Calculated properties

crystal, space group, case, theory, Stokes shift ΔS for Sb³⁺ ions [eV]
Lu2BeO4, No. 62, ion: Sb3+, "r2SCAN with spin-orbit coupling, ΔSCF", 1.70